With r²SCAN, we obtain for the ScTaOs2 (211) surface (space group Fm-3m) a workfunction of 3.74 eV.
Calculations on the Y3Ni2Ge3 (041) surface (space group Cmcm) (no spin) with r²SCAN yield a workfunction of 3.14 eV.
With r²SCAN, we obtain for the Ca3Au3In (013) surface (space group Pnma) a workfunction of 3.31 eV.
With GGA-PBEsol, we obtain for the Nd2CoGe2 (20-1) surface (space group C2/m) (no spin) a workfunction of 2.58 eV.
With r²SCAN, we obtain for the SrCuGe3 (110) surface (space group I4mm) a workfunction of 3.86 eV.
Calculations on the Chevrel-phase LaMo6S8 (11-20) surface with r²SCAN yield a workfunction of 5.19 eV.
With r²SCAN, we obtain for the ZrPdAs (130) surface (space group Pmmn) a workfunction of 3.32 eV.
With r²SCAN, we obtain for the Fe7Co2 (11-20) surface (space group P-3m1) a workfunction of 4.90 eV.